Calculated properties

According to RPBE//rev-vdW-DF2, the reaction MoO2I2(g) + Si2H6(g) → Mo(s) + 2 SiO(g) + 3 H2(g) + 2 I(g) (remark: this method missed its lab check, putting depositions too far uphill) has an electronic reaction energy of 5.49 eV, a reaction free energy with each gas at 1 bar (200 °C) of 2.58 eV, a reaction free energy with each gas at 1 bar (300 °C) of 2.00 eV and a reaction free energy with each gas at 1 bar (400 °C) of 1.43 eV. At the RPBE//rev-vdW-DF2 level, the reaction 1/3 Ru3(CO)12(g) + 4 O3(g) → Ru(s) + 4 CO2(g) + 4 O2(g) (remark: this method missed its lab check, putting depositions too far uphill) shows an electronic reaction energy of -15.42 eV, a reaction free energy with each gas at 1 bar (200 °C) of -17.57 eV, a reaction free energy with each gas at 1 bar (300 °C) of -18.03 eV and a reaction free energy with each gas at 1 bar (400 °C) of -18.48 eV.